Computed values

HSE06 on r2SCAN+rVV10 geometries run on 1L-SnTe in the SnS-type phase, at +2% strain along the zigzag axis with the other axis held, in a form with no polar shift, on the polar form's lattice (remark: not checked against measurements) finished: total-energy difference E − E(polar) = 22.63 meV per 4-atom cell
DFT (LDA) run on an SnS-type monolayer of SnGeSeTe (Ge and Te above, Sn and Se below), in a form with no polar shift, on its own relaxed lattice (remark: not checked against measurements) finished: total-energy difference E − E(polar) = 1.68 meV per 4-atom cell